DFT results

[r2SCAN] ZrTiPt2Si2 (space group R3m): formation energy = -1.1 eV atom⁻¹
[PBEsol] In2AlAs2Sb (space group I-4m2): formation energy = -0.2 eV atom⁻¹
[PET-OMat-S (machine-learned potential)] Ag₂Ca₃ (space group P4/mbm): formation energy = -0.3 eV atom⁻¹
[r2SCAN+D3(BJ)] SnCs₂BrI₃ (space group Immm): formation energy = -1.5 eV atom⁻¹
[SG4] RhKCs₂Cl₆ (space group Fm3̄m) (remark: doubtful: it includes the strain energy of another functional's geometry): formation energy = -1.4 eV atom⁻¹
[PET-OMat-S (machine-learned potential)] Al₆Ag₆YLa₂ (space group Fmmm): formation energy = -0.3 eV atom⁻¹
[HSE06] In₃Ir (space group Pnma) (remark: doubtful: it includes the strain energy of another functional's geometry): formation energy = -0.3 eV atom⁻¹
[HSE06] Cu₄AgPt₃ (space group Pmm2): formation energy = -0.1 eV atom⁻¹
[vdW-DF2] AlGaBAs₂P (space group C2) (remark: doubtful: it includes the strain energy of another functional's geometry): formation energy = -0.2 eV atom⁻¹
[PET-OMAD-S (machine-learned potential)] Mo₄W₂Nb (space group I4mm): formation energy = 0.0 eV atom⁻¹
[r2SCAN+rVV10] Nb3VO10 (space group Pm): formation energy = -2.8 eV atom⁻¹
[PET-OMat-S (machine-learned potential)] Al₇Cu₃Ru₄ (space group P4/mmm): formation energy = -0.5 eV atom⁻¹
[r2SCAN+SOC] VNb₂TaC₂ (space group P3m1) (remark: doubtful: it includes the strain energy of another functional's geometry): formation energy = -0.6 eV atom⁻¹
[r2SCAN] VB (space group Pnma): formation energy = -0.9 eV atom⁻¹ [measured: VB (Cmcm): formation enthalpy -138.49 kJ/mol (298 K)]
[r2SCAN] NiPdCaP₂ (space group I4̄m2): formation energy = -0.9 eV atom⁻¹
[BEEF-vdW] Ag₃Mg (space group P6₃/mmc) (remark: doubtful: it includes the strain energy of another functional's geometry): formation energy = -0.1 eV atom⁻¹
[PBEsol] Cr₂La₂CSi₂ (space group I4/mmm): formation energy = -0.5 eV atom⁻¹
[PBEsol] Ta2W4Ga7B (space group C2): formation energy = 0.2 eV atom⁻¹
[HSE06] YCaS₂ (space group P6₃/mmc) (remark: doubtful: it includes the strain energy of another functional's geometry): formation energy = -2.2 eV atom⁻¹
[PET-OMat-S (machine-learned potential)] Mn₄MoV₅ (space group P4/mmm): formation energy = -0.2 eV atom⁻¹
[PET-OMat-S (machine-learned potential)] Sn₂PbSe₂Te (space group P3m1): formation energy = -0.4 eV atom⁻¹
[HSE06] In₆Zr₅Hf (space group Immm) (remark: doubtful: it includes the strain energy of another functional's geometry): formation energy = -0.4 eV atom⁻¹
[HSE06] Al₂CuAgSe₄ (space group I4̄2m): formation energy = -0.8 eV atom⁻¹
[HSE06] ZnCuP₂O₇ (space group C2/c): formation energy = -2.0 eV atom⁻¹